DFT results

We ran r2SCAN on the (110) surface of Ag2InGaTe2Se2 (C2) and found that its surface energy σ is 0.32 J m⁻².